DFT results

With r2SCAN, we obtain for Sc5Mg2Pt2Ag (P4/mbm) an electrons per atom (filled shells, Sc 3d) of 1.9, a band centre from the Fermi level (filled shells, Sc 3d) of -1.86 eV, an electrons per atom (filled shells, Pt 5d) of 9.0, a band centre from the Fermi level (filled shells, Pt 5d) of -4.05 eV, an electrons per atom (filled shells, Ag 4d) of 9.7 and a band centre from the Fermi level (filled shells, Ag 4d) of -5.52 eV.
Calculations on Ba₃Ga₂Ge₄O₁₄ (P321) with r2SCAN yield an electron density of states mass of 0.38 m_e, an effective density of conduction states at 300 K of 5.8e+18 per cm³, a distance to the next conduction band of 2.14 eV, a hole mass of 7.0 m_e, a hole density of states mass of 7.9 m_e and an effective density of valence states at 300 K of 5.6e+20 per cm³.
With r²SCAN+U, we obtain for PbFeCr₂F₈ (P1̄) an electrons per atom (filled shells, Pb 6s) of 1.9, a band centre from the valence band top (filled shells, Pb 6s) of -6.81 eV, an electrons per atom (filled shells, Pb 6p) of 0.6, a band centre from the valence band top (filled shells, Pb 6p) of -5.99 eV, an electrons per atom (filled shells, Fe 3d) of 6.1 and a band centre from the valence band top (filled shells, Fe 3d) of -3.65 eV.
Calculations on FrSb(PO₄)₂ (P3̄) with r2SCAN yield a mean electron mass of 1.10 m_e.